Computed values

Q: What does r²SCAN+rVV10 give for laitakarite (Bi$_4$Se$_2$S)?
A: The shortest Bi–Se bond length is 2.88 angstrom, the shortest Bi–S bond length is 2.99 angstrom and the closest Bi–Bi contact distance is 3.00 angstrom.

Q: What does r2SCAN meta-GGA give for orthorhombic Ag1 Ga1 S1 Se1 (space group I2$_1$2$_1$2$_1$)?
A: The shortest Ga–S bond length is 2.30 angstrom, the shortest Ga–Se bond length is 2.41 angstrom and the shortest Ag–S bond length is 2.55 angstrom.

Q: What does r²SCAN+U give for rhombohedral Mn3 O6 W1 (space group R-3)?
A: The shortest W–O bond length is 1.92 angstrom and the shortest Mn–O bond length is 2.08 angstrom.

Task: estimate the r²SCAN+rVV10 result for monoclinic C$_{16}$H$_{14}$N$_4$O$_6$ (space group P2$_1$/c).
Answer: shortest H–N bond length 1.02 angstrom, shortest C–H bond length 1.08 angstrom, shortest C–O bond length 1.24 angstrom and closest C–C contact distance 1.38 angstrom

Q: What does r²SCAN+rVV10 give for trigonal Ag1 Cl1 I1 Tl1 (space group P3m1)?
A: The shortest Ag–Cl bond length is 2.56 angstrom, the shortest Ag–I bond length is 2.83 angstrom and the shortest Tl–Cl bond length is 3.02 angstrom.

Task: estimate the r2SCAN meta-GGA result for Mn23C6 (space group Fm-3m).
Answer: shortest Mn–C bond length 2.05 angstrom and closest Mn–Mn contact distance 2.45 angstrom

Task: estimate the r2SCAN meta-GGA result for monoclinic Mg1 O10 Ti5 (space group P2$_1$/m).
Answer: shortest Ti–O bond length 1.81 angstrom and shortest Mg–O bond length 2.00 angstrom

Task: estimate the r2SCAN meta-GGA result for trigonal In3 Pd2 (space group P-3m1).
Answer: shortest Pd–In bond length 2.74 angstrom

Task: estimate the r²SCAN+rVV10 result for trigonal Br2 Gd2 Pb1 (space group P-3m1).
Answer: shortest Gd–Br bond length 3.00 angstrom and shortest Pb–Gd bond length 3.07 angstrom

Q: What does r2SCAN meta-GGA give for EuCr2As2 (space group I4/mmm)?
A: The shortest Cr–As bond length is 2.52 angstrom and the shortest Eu–As bond length is 3.25 angstrom.

Q: What does r²SCAN+rVV10 give for hexagonal Br2 Eu1 F1 (space group P6$_3$/mmc)?
A: The shortest Eu–F bond length is 2.34 angstrom and the shortest Eu–Br bond length is 3.06 angstrom.

Task: estimate the r²SCAN+rVV10 result for monoclinic Sc1 Se4 Te1 (space group C2/m).
Answer: shortest Sc–Se bond length 2.69 angstrom and shortest Te–Se bond length 2.74 angstrom

Task: estimate the r²SCAN+rVV10 result for orthorhombic Li1 Pa1 Pd1 S3 (space group Cmcm).
Answer: shortest Pd–S bond length 2.38 angstrom, shortest Li–S bond length 2.66 angstrom and shortest Pa–S bond length 2.68 angstrom

Q: What does r²SCAN+rVV10 give for monoclinic Ba3 P3 Sn1 (space group P2$_1$/c)?
A: The shortest Sn–P bond length is 2.49 angstrom and the shortest Ba–P bond length is 3.13 angstrom.

Task: estimate the r²SCAN+rVV10 result for triclinic H2 Nb1 O6 P2 (space group P-1).
Answer: shortest H–P bond length 1.39 angstrom, shortest P–O bond length 1.52 angstrom and shortest Nb–O bond length 1.98 angstrom

Q: What does r2SCAN meta-GGA give for tetragonal C2 Co1 Sc1 (space group P4/nmm)?
A: The closest C–C contact distance is 1.41 angstrom, the shortest Co–C bond length is 1.99 angstrom and the shortest Sc–C bond length is 2.20 angstrom.

Q: What does r²SCAN+rVV10 give for MoO3 (space group Cmcm)?
A: The shortest Mo–O bond length is 1.66 angstrom.

Task: estimate the r²SCAN+rVV10 result for cubic ordered Mg$_{0.75}$Zn$_{0.25}$Te (space group P-43m).
Answer: shortest Zn–Te bond length 2.66 angstrom and shortest Mg–Te bond length 2.78 angstrom

Q: What does r²SCAN+rVV10 give for Pt2TeSe3 (space group C2/m)?
A: The shortest Pt–Se bond length is 2.52 angstrom and the shortest Pt–Te bond length is 2.62 angstrom.

Task: estimate the r2SCAN meta-GGA result for HoPd2Ge2 (space group I4/mmm).
Answer: closest Ge–Ge contact distance 2.40 angstrom, shortest Pd–Ge bond length 2.49 angstrom and shortest Ho–Ge bond length 3.21 angstrom

Q: What does r²SCAN+U give for double perovskite Sr$_2$NiMoO$_6$ (space group I4/m)?
A: The shortest Mo–O bond length is 1.91 angstrom, the shortest Ni–O bond length is 2.05 angstrom and the shortest Sr–O bond length is 2.60 angstrom.

Q: What does r²SCAN+rVV10 give for C24H20N2O10Pb2 (space group P-1)?
A: The shortest H–O bond length is 0.97 angstrom, the shortest H–C bond length is 1.08 angstrom, the shortest C–O bond length is 1.24 angstrom, the shortest N–C bond length is 1.33 angstrom, the closest C–C contact distance is 1.39 angstrom and the shortest Pb–O bond length is 2.35 angstrom.

Task: estimate the r²SCAN+U result for rhombohedral Cr1 F3 (space group R-3c).
Answer: shortest Cr–F bond length 1.91 angstrom

Q: What does r2SCAN meta-GGA give for Sr-fresnoite (Sr$_2$TiSi$_2$O$_8$)?
A: The shortest Si–O bond length is 1.59 angstrom, the shortest Ti–O bond length is 1.69 angstrom and the shortest Sr–O bond length is 2.60 angstrom.

Q: What does r²SCAN+U give for monoclinic Mo2 O12 Y5 (space group C2)?
A: The shortest Mo–O bond length is 1.87 angstrom and the shortest Y–O bond length is 2.22 angstrom.

Task: estimate the r2SCAN meta-GGA result for SrNb6O16 (space group Amm2).
Answer: shortest Nb–O bond length 1.85 angstrom and shortest Sr–O bond length 2.56 angstrom

Task: estimate the r2SCAN meta-GGA result for cubic As4 Ge1 Na8 (space group Fd-3m).
Answer: shortest Ge–As bond length 2.51 angstrom, shortest Na–Ge bond length 2.97 angstrom and shortest Na–As bond length 3.03 angstrom

Task: estimate the r2SCAN meta-GGA result for tetragonal K4 Mo4 O16 Th1 (space group I4$_1$/a).
Answer: shortest Mo–O bond length 1.73 angstrom, shortest Th–O bond length 2.40 angstrom and shortest K–O bond length 2.66 angstrom

Q: What does r2SCAN meta-GGA give for Zr7S12 (space group P-1)?
A: The shortest Zr–S bond length is 2.49 angstrom.

Q: What does r2SCAN meta-GGA give for delta-TaN (space group Fm-3m)?
A: The shortest Ta–N bond length is 2.20 angstrom.

Task: estimate the r²SCAN+rVV10 result for triclinic Ge1 Hg3 O4 (space group P1).
Answer: shortest Ge–O bond length 1.73 angstrom and shortest Hg–O bond length 2.01 angstrom

Task: estimate the r²SCAN+U+rVV10 result for Mn2TiO6 (space group C2/m).
Answer: shortest Mn–O bond length 1.90 angstrom and shortest Ti–O bond length 1.95 angstrom